Computed values

LaAu3In (space group Cmcm, No. 63) by DFT-r2SCAN → 5d-projected electron count per La site in the occupied bands 2.1, occupied La 5d band centre relative to EF -2.84 eV, 4f-projected electron count per La site in the occupied bands 0.2, occupied La 4f band centre relative to EF -2.40 eV, 5d-projected electron count per Au site in the occupied bands 9.6, occupied Au 5d band centre relative to EF -4.80 eV
ScPd2Pb (space group Fm-3m) by DFT-r2SCAN → 6p-projected electron count per Pb site in the occupied bands 3.0, occupied Pb 6p band centre relative to EF -3.27 eV
RbAg4Cu3F12 (space group Im-3, No. 204) by r2SCAN+U → 2p-projected electron count per F site in the occupied bands 5.7, occupied F 2p band centre relative to EF -4.29 eV
Co2Ni (space group Cmcm, No. 63) by DFT-r2SCAN → 3d-projected electron count per Co site in the occupied bands 7.8, occupied Co 3d band centre relative to EF -2.80 eV, 3d-projected electron count per Ni site in the occupied bands 8.8, occupied Ni 3d band centre relative to EF -2.41 eV
KSiSe3 (space group P-1, No. 2) by r2SCAN+rVV10 → 3p-projected electron count per K site in the occupied bands 6.0, normalized first moment of the occupied K 3p projected density of states about the VBM -13.39 eV, 3p-projected electron count per Si site in the occupied bands 2.3, 4p-projected electron count per Se site in the occupied bands 4.5, normalized first moment of the occupied Se 4p projected density of states about the VBM -2.29 eV
YAgMo2O8 (space group I-4m2, No. 119) by DFT-r2SCAN → 2p-projected electron count per O site in the occupied bands 4.8, normalized first moment of the occupied O 2p projected density of states about the VBM -3.72 eV
Ca3RuGa3Ge2 (space group P-62m) by DFT-r2SCAN → 4d-projected electron count per Ru site in the occupied bands 7.7, occupied Ru 4d band centre relative to EF -1.50 eV, 4s-projected electron count per Ga site in the occupied bands 1.2, occupied Ga 4s band centre relative to EF -6.38 eV, 4p-projected electron count per Ga site in the occupied bands 2.3, occupied Ga 4p band centre relative to EF -3.10 eV
BaPd2Zn (space group Pmmn, No. 59) by DFT-r2SCAN → 5p-projected electron count per Ba site in the occupied bands 6.0, occupied Ba 5p band centre relative to EF -13.76 eV, 4d-projected electron count per Pd site in the occupied bands 9.6, occupied Pd 4d band centre relative to EF -2.72 eV, 3d-projected electron count per Zn site in the occupied bands 10, occupied Zn 3d band centre relative to EF -7.12 eV
Ti4SiN2S (space group P-6m2, No. 187) by DFT-r2SCAN → 3d-projected electron count per Ti site in the occupied bands 2.7, occupied Ti 3d band centre relative to EF -3.07 eV, 3p-projected electron count per Si site in the occupied bands 2.9, occupied Si 3p band centre relative to EF -3.42 eV, 2p-projected electron count per N site in the occupied bands 4.1, occupied N 2p band centre relative to EF -5.70 eV
LiAgHfTe3 (space group P2_1/m, No. 11) by r2SCAN+rVV10 → 4d-projected electron count per Ag site in the occupied bands 9.8, normalized first moment of the occupied Ag 4d projected density of states about the VBM -4.83 eV, 5d-projected electron count per Hf site in the occupied bands 2.8, 5s-projected electron count per Te site in the occupied bands 1.8, normalized first moment of the occupied Te 5s projected density of states about the VBM -11.25 eV, 5p-projected electron count per Te site in the occupied bands 4.6
Rh3Sn (space group P6_3/mmc, No. 194) by DFT-r2SCAN → 4d-projected electron count per Rh site in the occupied bands 8.3, occupied Rh 4d band centre relative to EF -2.62 eV, 5s-projected electron count per Sn site in the occupied bands 1.3, occupied Sn 5s band centre relative to EF -8.43 eV, 5p-projected electron count per Sn site in the occupied bands 2.5, occupied Sn 5p band centre relative to EF -4.35 eV
Ca3InGa3 (space group C2/m) by DFT-r2SCAN → 4p-projected electron count per Ga site in the occupied bands 2.8, occupied Ga 4p band centre relative to EF -1.92 eV
C18H12FeN5O3 (space group P2_1, No. 4) by r2SCAN+rVV10 → 3d-projected electron count per Fe site in the occupied bands 6.4, normalized first moment of the occupied Fe 3d projected density of states about the VBM -1.95 eV, 2p-projected electron count per C site in the occupied bands 2.5, normalized first moment of the occupied C 2p projected density of states about the VBM -5.57 eV, 2p-projected electron count per O site in the occupied bands 4.4, normalized first moment of the occupied O 2p projected density of states about the VBM -4.47 eV
BaCo3(P2O7)2 (space group P2_1/c, No. 14) by r2SCAN+U → 2p-projected electron count per O site in the occupied bands 5.1, normalized first moment of the occupied O 2p projected density of states about the VBM -3.66 eV
K2Pt(CN)4Cl2 (space group P2_1/c, No. 14) by DFT-r2SCAN → 3p-projected electron count per K site in the occupied bands 6.0, normalized first moment of the occupied K 3p projected density of states about the VBM -10.92 eV, 5d-projected electron count per Pt site in the occupied bands 8.1, normalized first moment of the occupied Pt 5d projected density of states about the VBM -4.04 eV, 2p-projected electron count per C site in the occupied bands 2.6, normalized first moment of the occupied C 2p projected density of states about the VBM -2.87 eV
Sr3CaSb2 (space group Immm, No. 71) by r2SCAN+rVV10 → 5s-projected electron count per Sb site in the occupied bands 1.8, occupied Sb 5s band centre relative to EF -9.26 eV, 5p-projected electron count per Sb site in the occupied bands 5.0, occupied Sb 5p band centre relative to EF -2.41 eV